argon at the coincidence-lattice interface of copper (111) with the nitrogen-terminated (111) face of TiN, most open Cu site, solute density 1/0.66 nm⁻², coincidence cell 4:3, twist 30°, ε(TiN) = -2.4%, -2.4% by r²SCAN (remark: not checked against measurements; an idealized interface, with no sites tried inside the TiN) → E$_{seg}$ vs. substitutional solute in bulk Cu (E$_{seg}$ < 0: segregation favored) 0.27 eV
polar orthorhombic (Pca21) Hf0.5Zr0.5O2 with Sr on 3.12% of the cation sites and compensating vacancies on 1.56% of the O sites, clamped to the polar phase's (001) plane at +1% biaxial strain, in its own lowest orientation, one quasi-random Zr16Hf15SrO63 cell by HSE06 on r2SCAN+rVV10 geometries (remark: not checked against measurements) → relative energy (polar Pca2_1 film = 0) -4.5 meV per formula unit